First-principles data

At the r2SCAN+rVV10 level, Cs2ZrBr5Cl (I4mm) shows a cell volume per atom of 34.2 Å³/atom.

According to DFT-r2SCAN, monoclinic C2Pa2S (C2/c) has a C44 of 63.4 GPa, a C55 of 81.8 GPa, a C66 of 99.9 GPa, a C15 of -6.1 GPa, a C25 of -24.9 GPa and a C35 of 37.7 GPa.

At the r2SCAN+rVV10 level, monoclinic BaPZn (C2/m) shows an interband contribution to ε2 at 3 eV of 11 and an interband contribution to ε2 at 5 eV of 8.0.

At the r2SCAN+U level, triclinic C2MnO6Tl (P-1) shows a net spin moment of 0.00 μ_B/atom.

According to DFT-r2SCAN, orthorhombic CaH9KRe (Pnma) has a reflectance at a wavelength of 450 nm of 11 %, a reflectance at a wavelength of 550 nm of 15 %, a reflectance at a wavelength of 633 nm of 28 % and a reflectance at a wavelength of 650 nm of 28 %.

According to DFT-r2SCAN, orthorhombic Ca2Pd5Si3 (Ibam) has an interband contribution to ε2 at 3 eV of 5.9 and an interband contribution to ε2 at 5 eV of 5.5.

At the DFT-r2SCAN level, β-uranyl sulfate shows a B0 of 27 GPa.

At the DFT-r2SCAN level, tetragonal BaCl2F8 (I-4) shows a hole effective mass along c of 16 mₑ.